Calculated properties

According to r2SCAN+rVV10, the reaction O-H* + TiCp(OMe)3 → O-Ti(C5H5)(OMe)2* + MeOH (first ligand exchange) on α-cristobalite SiO2(101) with a single-silanol density of 4.9 nm⁻² (1.63 nm² cell) has a TS bond length of the new H-O bond of 1.30 Å, a TS bond length of the new Ti-O bond of 2.18 Å, a saddle-point distance R(O···H) of the bond broken in the reaction of 1.11 Å, a saddle-point distance R(Ti···O) of the bond broken in the reaction of 2.16 Å and a lower bound on the magnitude of the TS imaginary frequency of 319 1/cm.